Simulation summary

Mg3Y2Co2 (#12) (biaxial ε_∥ = +3%, (010) plane) was studied in DFT (r2SCAN), where its unit-cell parameter a equals 10.38 angstrom, its b-axis length equals 4.031 angstrom, its lattice parameter c equals 7.128 angstrom, its D_calc equals 4.156 g/cm^3, its mean distance to the closest neighbouring atom equals 2.620 angstrom and its minimum first-shell distance around Y equals 2.858 angstrom.
Within DFT-PBEsol, Sr2Ca2AsBiO (I4mm) (-1.5% biaxial strain in the (110) plane) (remark: doubtful) is found to have an extinction coefficient at 589 nm of 0.851.
C18H12CuS12 (P-1) (+1.5% biaxial strain in the (010) plane) was studied in r2SCAN+rVV10, where its mean density of states in a window of roughly ±0.4 eV centred on E_F equals 0.134 states/eV per atom, its E(ε) − E(0) equals 0.617 meV per atom and its average in-plane stress (σ_xx + σ_yy)/2 (tensile > 0) equals 0.536 GPa.
Nb6MnIn (#200) was studied in DFT (r2SCAN), where its bulk modulus B equals 183 GPa.
Ru2FeAl (#225) was studied in DFT-PBEsol (remark: not the ground state), where its lowest optical-branch frequency at the BZ center (negative for an imaginary mode) equals 207.7 1/cm.
BaSrZrTaO6 (P4/nmm) was studied in DFT (LDA), where its mean density of states in a window of roughly ±0.4 eV centred on E_F equals 0.192 states/eV per atom.
V4WC4O (#166) was studied in PET-MAD-S 1.6 (machine-learned potential), where its bulk modulus B equals 265 GPa.
Within PET-OMat-S (machine-learned potential), BaLaMn2S5 (#123) (under 4 GPa) is found to have an average volume per atom of 21.3 Å^3/atom.
Within DFT (r2SCAN), PbTa2O6 (P4/mmm) is found to have a stiffness matrix element C33 of 395.8 GPa, a stiffness matrix element C44 of 60.86 GPa, a Hill-averaged Poisson ratio of 0.310, a longitudinal wave velocity of the polycrystalline aggregate of 6.277 km/s, a S-wave velocity of the polycrystalline material of 3.291 km/s and a Θ_D (elastic) of 455.6 K.
RuCo6 (C2/m) (+1% biaxial strain in the (100) plane) was studied in DFT-PBEsol, where its average volume per atom equals 10.9 Å^3/atom.
Y2CoWO6 (R-3) was studied in hybrid DFT (HSE06), where its calculated VBM–CBM gap equals 1.09 eV.
CdHg2ZnTe4 (#115) was studied in DFT-PBEsol, where its calculated VBM–CBM gap equals 0.00 eV.